Simulation summary

formula, case, method, remark, result
amorphous Si3N4 surface with 4.3 NH2 nm⁻² and 4.3 NH nm⁻², "reaction N-H* + MoO2Cl2 → N-MoO2Cl* + HCl at a full inhibitor layer of CF3C2H4SH (bound by CF3C2H4SH + NH2* → C3H4SF3* + NH3; 3.4 per nm²), less one molecule per cell,, at a gas pressure of 10 Pa, in a 1.16 nm² simulation cell", transition-state theory on rev-vdW-DF2//r2SCAN+rVV10, not checked against measurements; a lower path may exist; its edge-sharing tetrahedra may be unusually reactive; one patch of a glass that a learned potential made; the reference layer relaxed to a lower form; the slab has a lower form; with estimated vibrations, "Arrhenius activation energy of the reaction from the adsorbed state at 400 °C 0.97 eV; log10 of the first-order rate constant for reaction of the adsorbed species, in s⁻¹, at 400 °C 6.0; lg(k_rev/s⁻¹), T = 400 °C 11.6; log10 of the reactive sticking coefficient at 400 °C -7.2"
amorphous SiO2 surface with an OH density of 4.1 nm⁻², "reaction [C4H10O3P]* + Ru(chd)(CO)3 → [C4H10O3P]Ru(chd)(CO)2* + CO (Ru(chd)(CO)3 = tricarbonyl(1,3-cyclohexadiene)ruthenium) at a full inhibitor layer of butylphosphonic acid (bound by BuPO3H2 + OH* → PC4H10O3* + H2O; 3.4 per nm²), at a gas pressure of 10 Pa, in a 1.45 nm² simulation cell", transition-state theory on r2SCAN+rVV10, "not checked against measurements; from a constrained structure, not a true saddle; one patch of a glass that a learned potential made; the slab has a lower form; with estimated vibrations", "Arrhenius activation energy of the reaction from the adsorbed state at 250 °C 1.73 eV; log₁₀ of the Arrhenius prefactor for the surface reaction starting from the adsorbed state, in s⁻¹, at 250 °C 13.9; log10 of the first-order rate constant for reaction of the adsorbed species, in s⁻¹, at 250 °C -2.7; lg(k_rev/s⁻¹), T = 250 °C 9.9; log10 of the reactive sticking coefficient at 250 °C -15.5"
bare Ru(0001) surface, "reaction [CH3O3S]* + Ru(tmm)(CO)3 → [CH3O3S]Ru(tmm)(CO)2* + CO (Ru(tmm)(CO)3 = tricarbonyl(trimethylenemethane)ruthenium) at a full inhibitor layer of methanesulfonic acid (bound by MeSO3H → CH3SO3* + ½ H2; 5.7 per nm²), at a gas pressure of 10 Pa, in a 1.57 nm² simulation cell", transition-state theory on rev-vdW-DF2//r2SCAN+rVV10, not checked against measurements; an unconfirmed saddle; with estimated vibrations, "Arrhenius activation energy of the reaction from the adsorbed state at 250 °C 1.51 eV; log10 of the first-order rate constant for reaction of the adsorbed species, in s⁻¹, at 250 °C -2.1; log10 of the reactive sticking coefficient at 250 °C -17.6"